formula & space group & method & formation energy [eV per atom] \\
\hline
niobium tungsten oxide Nb$_3$WO$_5$ & Amm2, orthorhombic & DFT-r2SCAN & -2.1 \\